Calculated properties

At the r²SCAN level, a Zn atom (bonded to 4 O at 1.92 to 2.04 Å) in In-Ga-Zn oxide (amorphous, 1:2:1 metal atomic ratio) (quenched, defect-free, sample ID 3) (remark: such values missed their lab check; a learned potential made the glass) shows a ⁶⁷Zn C_Q of 15.7 MHz and an EFG asymmetry parameter η of 0.76. At the HSE06 on r2SCAN geometries level, a Zn atom (bonded to 4 O at 1.95 to 2.12 Å) in In-Ga-Zn oxide (amorphous, 1:1:2 metal atomic ratio) (quenched, defect-free, sample ID 4) (remark: such values missed their lab check; a learned potential made the glass) shows a ⁶⁷Zn C_Q of 19.4 MHz. At the HSE06 on r2SCAN geometries level, a Zn atom (bonded to 4 O at 1.91 to 2.03 Å) in amorphous InGaZnO4 of low density (5.53 g/cm³) (defect-free, quenched sample 3) (remark: such values missed their lab check; a learned potential made the glass) shows a ⁶⁷Zn C_Q of -24.0 MHz. According to r²SCAN, a Zn atom (bonded to 4 O at 1.93 to 1.99 Å) in In-Ga-Zn oxide (amorphous, 2:1:3 metal atomic ratio) (quenched, defect-free, sample ID 1) (remark: such values missed their lab check; a learned potential made the glass) has a ⁶⁷Zn C_Q of -14.4 MHz and an EFG asymmetry parameter η of 0.50. According to LAK on r2SCAN geometries, a Zn atom (bonded to 3 O and 1 H; to 4 O without the defect; 1.77 Å from the defect) at an O vacancy holding one H (charge +1; as H on metal; the missing O was bonded to 2 Ga and 1 Zn; nearest metals Ga at 1.9 Å, Zn at 1.9 Å, Ga at 2.4 Å, Ga at 3.7 Å and Zn at 3.9 Å) in amorphous In-Ga-Zn oxide (In:Ga:Zn = 1:3:2) (remark: such values missed their lab check; a learned potential made the glass) has a ⁶⁷Zn C_Q of 12.8 MHz. According to r²SCAN, a Zn atom (bonded to 4 O at 1.92 to 1.99 Å) in amorphous gallium zinc oxide with an atomic Ga:Zn ratio of 1:5 (quenched, defect-free, sample ID 1) (remark: such values missed their lab check; a learned potential made the glass) has a ⁶⁷Zn C_Q of 15.3 MHz and an EFG asymmetry parameter η of 0.70. At the HSE06 on r2SCAN geometries level, a Zn atom (bonded to 4 O at 1.92 to 2.08 Å) in In-Ga-Zn oxide (amorphous, 1:1:4 metal atomic ratio) (quenched, defect-free, sample ID 4) (remark: such values missed their lab check; a learned potential made the glass) shows a ⁶⁷Zn C_Q of 21.4 MHz. According to HSE06 on r2SCAN geometries, a Zn atom (bonded to 4 O; 3.81 Å from the defect) at interstitial H (charge +1; as a hydroxyl; nearest metals Zn at 2.3 Å, Zn at 2.6 Å, In at 2.6 Å, In at 2.6 Å and Ga at 2.8 Å) in amorphous In-Ga-Zn oxide (In:Ga:Zn = 5:1:3) (remark: such values missed their lab check; a learned potential made the glass) has a ⁶⁷Zn C_Q of -18.6 MHz. According to LAK on r2SCAN geometries, a Zn atom (bonded to 4 O; 3.10 Å from the defect) at an O vacancy holding two H (charge 0; as two H on metals; the missing O was bonded to 1 In and 3 Zn; nearest metals Zn at 2.1 Å, Zn at 2.1 Å, Zn at 2.3 Å, In at 2.3 Å and Zn at 3.2 Å) in amorphous In-Zn oxide (In:Zn = 1:3) (remark: such values missed their lab check; a learned potential made the glass) has a ⁶⁷Zn C_Q of 23.6 MHz. At the HSE06 on r2SCAN geometries level, a Zn atom (bonded to 4 O at 1.90 to 2.09 Å) in amorphous gallium zinc oxide with an atomic Ga:Zn ratio of 1:2 (quenched, defect-free, sample ID 2) (remark: such values missed their lab check; a learned potential made the glass) shows a ⁶⁷Zn C_Q of 22.9 MHz. At the LAK on r2SCAN geometries level, a Zn atom (bonded to 5 O at 1.93 to 2.45 Å) in amorphous In-Ga-Zn oxide (In:Ga:Zn = 2:1:1) (defect-free, quenched sample 4) (remark: such values missed their lab check; a learned potential made the glass) shows a ⁶⁷Zn C_Q of -21.5 MHz. According to r²SCAN, a Zn atom (bonded to 5 O; 3.65 Å from the defect) at interstitial H (charge -1; as H on metal; nearest metals In at 1.8 Å, Zn at 1.8 Å, Ga at 2.8 Å, In at 2.9 Å and Zn at 3.0 Å) in In-Ga-Zn oxide (amorphous, 4:2:3 metal atomic ratio) (remark: such values missed their lab check; a learned potential made the glass; usually not the lowest form at this charge) has a ⁶⁷Zn C_Q of -23.8 MHz and an EFG asymmetry parameter η of 0.79. According to HSE06 on r2SCAN geometries, a Zn atom (bonded to 4 O; 3.64 Å from the defect) at an O vacancy holding one H (charge +1; as H on metal; the missing O was bonded to 1 In and 4 Zn; nearest metals Zn at 1.8 Å, Zn at 2.2 Å, In at 2.2 Å, Zn at 2.6 Å and Zn at 2.7 Å) in amorphous indium zinc oxide with an atomic In:Zn ratio of 1:5 (remark: such values missed their lab check; a learned potential made the glass) has a ⁶⁷Zn C_Q of -16.5 MHz. At the HSE06 on r2SCAN geometries level, a Zn atom (bonded to 5 O; 3.70 Å from the defect) at interstitial H (charge -1; as a hydroxyl; nearest metals Zn at 2.4 Å, Zn at 2.4 Å, Zn at 2.6 Å, Zn at 2.7 Å and In at 2.7 Å) in amorphous In-Ga-Zn oxide (In:Ga:Zn = 1:3:6) (remark: such values missed their lab check; a learned potential made the glass; it may ionize in a larger cell; metals trap two of the electrons, and in HSE06 such forms are almost never as stable as charge +1) shows a ⁶⁷Zn C_Q of 9.9 MHz. According to r²SCAN, a Zn atom (bonded to 4 O at 1.93 to 2.03 Å) in amorphous In-Ga-Zn oxide (In:Ga:Zn = 3:1:2) (defect-free, quenched sample 2) (remark: such values missed their lab check; a learned potential made the glass) has a ⁶⁷Zn C_Q of -14.0 MHz and an EFG asymmetry parameter η of 0.89.